{"compound": "monoclinic C10H2Cl2O2S2", "space_group": "C2/c, No. 15", "method": "SevenNet-0+D3(BJ) (machine-learned potential)", "remark": "doubtful: it relaxed to a cell whose proportions differ from the given one's by over 8%", "E_f [eV/atom]": -0.15}